Calculations on the calcium strontium titanium oxide Ca2SrTi2O7 in I4/mmm with BEEF-vdW yield a volume of 12.7 Å³/atom.
Calculations on Ga3In3Sb2As4 in Cm with PET-MAD-S 1.6 (machine-learned potential) yield a volume of 27.5 Å³/atom.
With r2SCAN meta-GGA, we obtain for AgIrCaBaN in Imma (+0.5% (001) biaxial strain) a volume of 22.5 Å³/atom.
Calculations on the Be-Zn compound BeZn2 in I4/mmm with HSE06 hybrid DFT yield a volume of 12.7 Å³/atom.
With HSE06 hybrid DFT, we obtain for BaAgO2 in P4/mmm a volume of 16.7 Å³/atom.
Calculations on MgVGe in P4/nmm (at 4 GPa) with DFT-LDA yield a volume of 15.3 Å³/atom.
With PET-OMAD-S (machine-learned potential), we obtain for Cu2MgSiS2Te2 in C2 a volume of 22.3 Å³/atom.
Calculations on ordered Cd0.5Zn0.5Se0.75Te0.25 in Cm with DFT (PBEsol) yield a volume of 26.5 Å³/atom.